Calculated properties

crystal	system	method	remark	result
Ru(0001), with a quarter layer of O in hcp hollows (2×2)	F atom (bonded to Ru of the surface; one of 3 alike) of reacted ClF3 (split into Cl (on Ru) and 3 × F (on Ru)), coverage 0.99 per nm²	PBEsol ΔSCF on r2SCAN+rVV10 geometries	its lab check passed, but had no case like this; other products may be lower	F 1s core-level binding energy relative to E_F (calibrated against one experimental peak) 682.18 eV
clean TiN(100)	F atom (bonded to C; one of 6 alike) of intact adsorbed hexafluoroacetylacetone (enol), surface coverage 0.86 nm⁻²	r2SCAN ΔSCF on r2SCAN+rVV10 geometries	its lab check passed, but had no case like this; at best metastable, as a reacted form is lower	F 1s core-level binding energy relative to E_F (calibrated against one experimental peak) 688.14 eV
fluorinated monoclinic ZrO2(-111), with 18.0 F per nm²	surface F atom (bonded to Zr; level with the surface's top heavy atom; one of 3 alike)	HSE06 ΔSCF on r2SCAN+rVV10 geometries	its lab check passed, but had no case like this; the surface is metastable, as it has a lower form	F 1s core-electron binding energy (CEBE) relative to vacuum after calibration to a single measured line 690.88 eV
β-Si3N4(0001) with 6.0 F and 6.0 NH per nm²	surface F atom (bonded to Hf of the adsorbate; accepting an H bond from N; 0.6 Å above the adsorbate-free surface's top heavy atom) beside reacted Hf(OMe)4 (turned into C4H12FHfO4 (with F from the slab, on Si)), coverage 0.67 per nm²	HSE06 ΔSCF on r2SCAN+rVV10 geometries	its lab check passed, but had no case like this; other products may be lower	E_B(F 1s) (adsorbate-free surface E_vac = 0, calibrated to one experimental line) 689.29 eV
adsorbate-free Ir (111) facet	F atom (in F4W; bonded to W; one of 4 alike) of the adsorbed product of the step WF5* → WF4* + F* (earlier: WF6 dissociates at its bond to F), surface coverage 0.98 nm⁻²	RPBE ΔSCF on r2SCAN+rVV10 geometries	its lab check passed, but had no case like this; the product may have lower forms	F 1s core-level binding energy relative to E_F (calibrated against one experimental peak) 684.20 eV
amorphous Al2O3 surface at a coverage of 7.2 OH per nm²	F atom (in F5Mo; bonded to Mo; accepting 2 H bonds from O) of reacted MoF6 (split into F5MoO (with O from the slab, with no bond to the surface) and F (on Al)), surface coverage 0.90 nm⁻²	HSE06 ΔSCF on r2SCAN+rVV10 geometries	its lab check passed, but had no case like this; one small patch, and a learned potential made the glass; the surface is metastable, as it has a lower form; includes a rearrangement of the slab; other products may be lower	E_B(F 1s) (adsorbate-free surface E_vac = 0, calibrated to one experimental line) 689.69 eV
clean AlN(10-10)	F atom (bonded to Si; one of 2 alike) of intact adsorbed SiF4, surface coverage 1.08 nm⁻²	r2SCAN ΔSCF on r2SCAN+rVV10 geometries	its lab check passed, but had no case like this; at best metastable, as a reacted form is lower; less sure, as electrons probably drifted into a level that the hole pulls down	E_B(F 1s) (adsorbate-free surface E_vac = 0, calibrated to one experimental line) 694.02 eV
metal-insulator-metal stack (amorphous HfO2, TiN(001) electrodes, O excess of 5.2 atoms/nm²)	added F atom (bonded to 5 Ti at 2.17 to 2.38 Å; 2.3 Å into the electrode from the electrode's outer plane) at interstitial F (2.3 Å into the electrode from the electrode's outer plane) in a stack	PBEsol ΔSCF on r2SCAN geometries	atoms' shifts narrowly missed their lab check; one small model of the interface; the stack has a lower, rebuilt form; includes a wider rearrangement of the stack; atoms move off their sites; a lower structure may be missing	F 1s core-level binding energy referenced to E_F and calibrated against one experimental peak 686.14 eV
4H-SiC(0001) surface with one OH bonded to each topmost Si atom	F atom (bonded to Hf) of intact adsorbed HfF4, surface coverage 1.02 nm⁻²	PBEsol ΔSCF on r2SCAN+rVV10 geometries	its lab check passed, but had no case like this; an idealized termination	E_B(F 1s) (adsorbate-free surface E_vac = 0, calibrated to one experimental line) 688.78 eV
HfO2(-111) (monoclinic, clean surface)	F atom (bonded to Mo; F-Mo 1.82 Å; one of 2 alike) of intact adsorbed MoF6, surface coverage 0.76 nm⁻²	r2SCAN ΔSCF on r2SCAN+rVV10 geometries	its lab check passed, but had no case like this; at best metastable, as a reacted form is lower; less sure, as electrons probably drifted into a level that the hole pulls down	E_B(F 1s) (adsorbate-free surface E_vac = 0, calibrated to one experimental line) 690.90 eV
bare RuAl(110)	F atom (bonded to Al and Ru of the surface) of reacted CF (split into C (on Al and Ru) and F (on Al and Ru)), coverage 1.00 per nm²	PBEsol ΔSCF on r2SCAN+rVV10 geometries	its lab check passed, but had no case like this; other products may be lower	F 1s core-level binding energy relative to E_F (calibrated against one experimental peak) 684.27 eV
fluorinated rutile TiO2(110) slab with 5.2 singly coordinated and 5.2 bridge-bonded F atoms per nm² of surface	surface F atom (bonded to 2 Ti; 0.6 Å below the surface's top heavy atom; one of 6 alike)	r2SCAN ΔSCF on r2SCAN+rVV10 geometries	its lab check passed, but had no case like this; one of several forms of this termination; the surface is metastable, as it has a lower form	F 1s core-electron binding energy (CEBE) relative to vacuum after calibration to a single measured line 692.29 eV
amorphous SiO2 with 4.1 F per nm²	surface F atom (bonded to Si, and to Hf of the adsorbate; 0.5 Å below the adsorbate-free surface's top heavy atom) beside intact adsorbed HfCl4, coverage 0.69 per nm²	r2SCAN ΔSCF on r2SCAN+rVV10 geometries	its lab check passed, but had no case like this; one small patch, and a learned potential made the glass; the surface is metastable, as it has a lower form	E_B(F 1s) (adsorbate-free surface E_vac = 0, calibrated to one experimental line) 693.78 eV
adsorbate-free Cu (111) facet	F atom (bonded to Al, and to Cu of the surface; one of 2 alike) of intact adsorbed AlF3, surface coverage 1.14 nm⁻²	RPBE ΔSCF on r2SCAN+rVV10 geometries	its lab check passed, but had no case like this	F 1s core-level binding energy relative to E_F (calibrated against one experimental peak) 684.19 eV
Mo(110), with half a layer of O in threefold hollows (2×1)	F atom (bonded to Si; F-Si 1.57 Å; one of 2 alike) of intact adsorbed SiF4, coverage 0.89 per nm²	r2SCAN ΔSCF on r2SCAN+rVV10 geometries	its lab check passed, but had no case like this; partly dissociated, with a bond stretched by over 18%; at best metastable, as a reacted form is lower	F 1s core-level binding energy relative to E_F (calibrated against one experimental peak) 686.18 eV
clean (010) face of orthorhombic NiSi (Pnma, shortest axis b)	F atom (bonded to Si of the surface; one of 3 alike) of reacted NF3 (split into N (on Ni and Si) and 3 × F (on Si)), surface coverage 0.89 nm⁻²	RPBE ΔSCF on r2SCAN+rVV10 geometries	its lab check passed, but had no case like this; the thin slab distorts; the surface is metastable, as it has a lower form; other products may be lower	F 1s core-level binding energy relative to E_F (calibrated against one experimental peak) 684.95 eV
SiO2 on Si(001) (model 3)	added F atom (bonded to 1 Si at 1.59 Å; 0.3 Å into the amorphous SiO2 from the interface) at a Si dangling bond (backed by two Si and one O) with added F (charge 0; 0.2 Å into the Si from the interface) in a stack	PBEsol ΔSCF on HSE06 geometries	atoms' shifts narrowly missed their lab check; one small model of the interface	F 1s binding energy relative to the Si valence band maximum, calibrated to one experimental peak 685.58 eV
H/Si(100)-(2×1) (1 ML, one H per dimer atom)	F atom (bonded to Si of the surface; one of 2 alike) of reacted NF3 (split into FN (on Si) and 2 × F (on Si)), surface coverage 0.85 nm⁻²	r2SCAN ΔSCF on r2SCAN+rVV10 geometries	other products may be lower	E_B(F 1s) (adsorbate-free surface E_vac = 0, calibrated to one experimental line) 690.96 eV
amorphous InGaZnO4 with an amorphous SiO2 overlayer (model #2)	added F atom (bonded to 2 Zn at 1.95 to 2.02 Å and 1 In at 2.36 Å; 1.0 Å into the amorphous InGaZnO4 from the interface) at an O vacancy with added 2 F (charge 0; 1.5 Å into the amorphous InGaZnO4 from the interface) in a stack	r2SCAN ΔSCF on HSE06 geometries	atoms' shifts narrowly missed their lab check; one small model of the interface; includes a wider rearrangement of the stack	energy of the F 1s core level below the valence band maximum (VBM) of amorphous InGaZnO4, calibrated to a single measured line 683.72 eV
CoSi2(111) (bare, Si-Co-Si termination)	F atom (bonded to Si of the surface; one of 3 alike) of reacted SF4 (split into FS (on Co and Si) and 3 × F (on Si)), surface coverage 0.91 nm⁻²	r2SCAN ΔSCF on r2SCAN+rVV10 geometries	its lab check passed, but had no case like this; other products may be lower	F 1s core-level binding energy relative to E_F (calibrated against one experimental peak) 684.81 eV
hydroxylated MgO(111) (13.1 bridging OH/nm²)	F atom (in C2F3O2; bonded to C; accepting an H bond from O; one of 3 alike) of the adsorbed product of the step OH* + CF3COOH → O2CCF3* + H2O, surface coverage 1.09 nm⁻²	HSE06 ΔSCF on r2SCAN+rVV10 geometries	its lab check passed, but had no case like this; the product may have lower forms	E_B(F 1s) (adsorbate-free surface E_vac = 0, calibrated to one experimental line) 691.83 eV
uncovered, distorted (100) face of TaN in its cubic phase	F atom (bonded to Ta of the surface; one of 2 alike) of reacted CF4 (split into CF2 (on Ta) and 2 × F (on Ta)), surface coverage 0.65 nm⁻²	RPBE ΔSCF on r2SCAN+rVV10 geometries	its lab check passed, but had no case like this; the thin slab distorts; the surface is metastable, as it has a lower form; the slab is probably too thin, so it may be 0.4 eV off; other products may be lower	F 1s core-level binding energy relative to E_F (calibrated against one experimental peak) 684.25 eV
gaseous hexafluoroacetylacetone (enol) (Hhfac)	F atom (bonded to C; F-C 1.35 Å; one of 3 alike), in the isolated-molecule limit	HSE06 ΔSCF on r2SCAN+rVV10 geometries	-	F 1s core-electron binding energy (CEBE) relative to vacuum after calibration to a single measured line 694.48 eV; F 1s binding energy shift relative to F bonded to H in gas-phase HF 0.17 eV
pristine (001) facet of C54-type TiSi2	F atom (bonded to Mo, and to Si of the surface) of intact adsorbed MoF6, surface coverage 0.64 nm⁻²	PBEsol ΔSCF on r2SCAN+rVV10 geometries	its lab check passed, but had no case like this; the thin slab distorts; the surface is metastable, as it has a lower form; partly dissociated, with a bond stretched by over 18%; at best metastable, as a reacted form is lower; a bond of the surface opens	F 1s core-level binding energy relative to E_F (calibrated against one experimental peak) 685.16 eV